PBEsol+DMFT run on NbHfC (P3m1) finished: highest long-lived on-site d-electron moment in the paramagnetic (PM) phase = 0.109 μB, maximum short-time (τ = 0) d-shell moment = 1.687 μB, quasiparticle mass enhancement = 1.051
PBEsol run on Mg₂ScPd₂ (C2/m), +1.6% uniaxial strain along [001] finished: mean atomic volume = 17.3 A^3/atom